Task: estimate the r2SCAN+rVV10 result for the reaction O-H* + AlEt3 → O-AlEt2* + C2H6 (first ligand exchange) on amorphous InGaZnO$_4$ with a surface OH density of 6.9 nm⁻² (simulation box cross-sectional area: 1.16 nm2) (remark: one patch of a glass that a learned potential made; charges from the smooth valence density).
Answer: Bader charge of the reacting H atom at the transition state 0.45 e, Bader charge of the reacting Al atom at the transition state 2.33 e and Bader charge of the reacting C atom at the transition state -0.54 e

Task: estimate the r2SCAN+rVV10 result for the reaction O-H* + O-La(OH)2* → (O)2La(OH)* + H2O (condensation; following O-H* + LaCp3 → O-La(C5H5)2* + CpH and then O-La(C5H5)2* + H2O → O-La(C5H5)(OH)* + CpH and then O-La(C5H5)(OH)* + H2O → O-La(OH)2* + CpH; the grafted La is bonded to one O and two OH of the surface) on hydroxylated hexagonal La2O3(0001), with 10.0 OH per nm² (1.20 nm² cell).
Answer: Bader charge of the reacting H atom at the transition state 0.61 e

Q: What does r2SCAN+rVV10 give for the reaction O-H* + Ga(NEt2)3 → O-Ga(NEt2)2* + HNEt2 (first ligand exchange) on hydroxyl-covered β-Ga$_2$O$_3$(010) surface bearing 5.8 terminal and 5.8 bridging OH groups nm⁻² (slab model with a 1.37 nm² lateral cell)?
A: The Bader charge of the reacting H atom at the transition state is 0.56 e, the Bader charge of the reacting Ga atom at the transition state is 1.76 e and the Bader charge of the reacting N atom at the transition state is -1.19 e.

Task: estimate the r2SCAN+rVV10 result for the reaction O-H* + O-Zr(OH)3* → (O)2Zr(OH)2* + H2O (condensation; following O-H* + ZrCl4 → O-ZrCl3* + HCl and then O-ZrCl3* + H2O → O-ZrCl2(OH)* + HCl and then O-ZrCl2(OH)* + H2O → O-ZrCl(OH)2* + HCl and then O-ZrCl(OH)2* + H2O → O-Zr(OH)3* + HCl; the grafted Zr is bonded to one O and two OH of the surface) on α-Al$_2$O$_3$(0001) bearing 15.3 bridging OH per nm² (hydroxylated) (simulation box cross-sectional area: 1.37 nm2) (remark: charges from the smooth valence density).
Answer: Bader charge of the reacting H atom at the transition state 0.63 e and Bader charge of the reacting Zr atom at the transition state 2.67 e